DFT results

| crystal | symmetry | functional | intraband plasma frequency [eV] | rms electron group velocity at E_F [×10⁵ m/s] | electrical resistivity times electron MFP [×10⁻¹⁶ Ω m²] | ħω_p,min [eV] | largest principal plasma frequency [eV] | ρλ product along the best axis [×10⁻¹⁶ Ω m²] |
|---|---|---|---|---|---|---|---|---|
| CaMg2Ga6 | Immm | r²SCAN | 4.50 | 7.91 | 19.9 | 3.10 | 5.75 | 12.5 |
| Zr6TiBi2 | P-62m | r²SCAN | 1.21 | 1.77 | 68.5 | 1.16 | 1.31 | 58.8 |